Ir3AlBi2 (space group P-62m) by r²SCAN => net moment 0.00 μB per atom
BaMg2N2 (space group P-3m1) by HSE => calculated least direct gap 2.35 eV, density 4.55 g/cm³, energy above competing phases 89 meV/atom
La4O (space group Pm-3m) by r2SCAN+rVV10, with independent particles => film's extinction coefficient k at 193 nm 1.27, film's refractive index n at 193 nm 0.80
NaGaAlSnAs3 (space group R3m) by HSE => calculated band gap 1.11 eV
YBO3 (space group P212121) by HSE06+D3 => net moment 0.00 μB per atom
ordered CsBa0.25Sr0.75AsO3 (space group P3) by HSE => lattice thermal conductivity along a at 300 K by the Boltzmann equation in HSE06 0.99 W/(m K), lattice thermal conductivity along b at 300 K by the Boltzmann equation in HSE06 0.99 W/(m K), lattice thermal conductivity along c at 300 K by the Boltzmann equation in HSE06 0.34 W/(m K), free path beyond which half of the heat is carried at 300 K by the Boltzmann equation in HSE06 15.0 nm, mean lattice thermal conductivity with one isotope of each element at 300 K by the Boltzmann equation in HSE06 0.77 W/(m K), share of the heat-carrying phonons' scattering that is by four-phonon collisions at 300 K by the Boltzmann equation in HSE06 13.1 %
Na2Co2PtTe6 (space group P-31m), (2-1-12) slab, spin-restricted by r²SCAN => surface energy 0.38 J/m²
CuGaSi2P4 (space group I-42m) by DD-r2SCANH with spin-orbit coupling => calculated band gap 1.08 eV